Mo(CO)₆ adsorbed on Si(111)-(1×1)-Cl with monolayer Cl termination of the top Si atoms, intact molecule, surface coverage 0.87 nm^-2 by ωB97M-V//r2SCAN+rVV10 (remark: not checked against measurements) -> energy of adsorption, negative when adsorption is favorable -0.36 eV
Al(CH₃)₃* on Cl-precovered Ru(0001), 5.9 Cl nm⁻², A = 1.02 nm² by optB88-vdW//rev-vdW-DF2 (remark: the same calculation in rev-vdW-DF2 missed its lab check on clean surfaces) -> E_ad (negative = bound) -1.27 eV
NO adsorbed on Ge(100)-(2×1) with one OH and one H per dimer, all OH on the same side of the row, intact molecule, surface coverage 0.78 nm^-2 by RPBE-D3//r2SCAN+rVV10 (remark: not checked against measurements; at best metastable, as a reacted form is lower in r2SCAN+rVV10) -> energy of adsorption, negative when adsorption is favorable -0.19 eV
CH₃CH₂OH* on I-precovered Mo(110), 5.3 I nm⁻², A = 1.12 nm² by RPBE//rev-vdW-DF2 (remark: the same calculation in rev-vdW-DF2 missed its lab check on clean surfaces; the layer rearranges into a higher form than its reference, and a lower one may exist) -> E_ad (negative = bound) 0.12 eV, change in adsorption energy relative to the clean surface (positive = weaker binding) 0.26 eV
Ru(acac)3 adsorbed on Al-terminated RuAl(100) precovered with 4.3 C2H5 per nm², 1.61 nm² cell, acac: acetylacetonate by rev-vdW-DF2 (remark: this method missed its lab check on clean surfaces) -> E_ad (negative = bound) -0.79 eV, change in adsorption energy relative to the clean surface (positive = weaker binding) 2.70 eV
Zr(NMe2)4 adsorbed on bare GaAs(110), intact molecule, surface coverage 0.74 nm^-2 by rev-vdW-DF2//r2SCAN+rVV10 (remark: the same calculation in r2SCAN+rVV10 missed its lab check) -> energy of adsorption, negative when adsorption is favorable -1.61 eV
BCl₃ on clean monoclinic ZrO₂(001), intact molecule, surface coverage 0.93 nm^-2 by HSE06-D3//r2SCAN+rVV10 (remark: not checked against measurements; the surface is metastable, as it has a lower form; at best metastable, as a reacted form is lower in r2SCAN+rVV10; a bond of the surface opens) -> energy of adsorption, negative when adsorption is favorable -3.24 eV
SiH₃CH₃* on Si-terminated NiSi₂(111) precovered by CO* at 7.8 nm⁻², A = 1.15 nm² by optB88-vdW//rev-vdW-DF2 (remark: the same calculation in rev-vdW-DF2 missed its lab check on clean surfaces; an adsorbed state may be short-lived; the layer has a lower arrangement that the search missed; the layer is metastable) -> E_ad (negative = bound) -0.52 eV, change in adsorption energy relative to the clean surface (positive = weaker binding) -0.18 eV
adsorbed HfI₃ on Hf/N-terminated HfN(100) by r2SCAN+rVV10//rev-vdW-DF2 (remark: the same calculation in rev-vdW-DF2 missed its lab check) -> E_ad (negative = bound) -5.15 eV, formation energy (reference species: Hf(s), HI(g), H₂(g)) -7.54 eV
ZnCl₂ on the (110) surface of tungsten by r2SCAN+rVV10//rev-vdW-DF2 (remark: the same calculation in rev-vdW-DF2 missed its lab check; some starts fell apart, so it may be short-lived) -> E_ad (negative = bound) -2.49 eV, formation energy (reference species: Zn(s), HCl(g), H₂(g)) -3.22 eV
SiH3Cl adsorbed on Si-terminated IrSi(011) (axes b < a < c) precovered with 2.5 CH2CHCH2 per nm², A = 1.57 nm² by optB88-vdW//rev-vdW-DF2 (remark: the same calculation in rev-vdW-DF2 missed its lab check on clean surfaces) -> E_ad (negative = bound) -0.41 eV
RuO₄* on CsCl-structured RuSi(110), Ru/Si-terminated, precovered with 6.2 Cl nm⁻², A = 0.97 nm² by optB88-vdW//rev-vdW-DF2 (remark: the same calculation in rev-vdW-DF2 missed its lab check on clean surfaces; the surface itself rearranges; the layer rearranges into a higher form than its reference, and a lower one may exist; the search may have missed a lower arrangement of the layer) -> E_ad (negative = bound) -4.42 eV, change in adsorption energy relative to the clean surface (positive = weaker binding) 0.84 eV
iPrOH adsorbed on bare monoclinic HfO2(001), coverage 0.95 per nm², intact by r2SCAN+rVV10 (remark: the surface is metastable, as it has a lower form; at best metastable, as a reacted form is lower in r2SCAN+rVV10; a bond of the surface opens) -> energy of adsorption, negative when adsorption is favorable -2.39 eV
F_ad on the Al-terminated Al₃Ta(110) slab already carrying 2.9 I adatoms per nm², A = 1.4 nm² by r2SCAN+rVV10//rev-vdW-DF2 (remark: the same calculation in rev-vdW-DF2 missed its lab check on clean surfaces) -> E_ad (negative = bound) -5.24 eV, change in adsorption energy relative to the clean surface (positive = weaker binding) 0.18 eV
Cl₂ adsorbed on bare rutile-phase SnO₂(110), intact molecule, surface coverage 0.78 nm^-2 by r2SCAN+rVV10 (remark: not checked against measurements; depends on the slab's thickness; at best metastable, as a reacted form is lower in r2SCAN+rVV10) -> energy of adsorption, negative when adsorption is favorable -0.87 eV
SiH₂Cl₂ on Mo₃Si(110) with Si termination and an Br precoverage of 7.4 per nm², A = 1.35 nm² by r2SCAN+rVV10//rev-vdW-DF2 (remark: the same calculation in rev-vdW-DF2 missed its lab check on clean surfaces) -> E_ad (negative = bound) -0.34 eV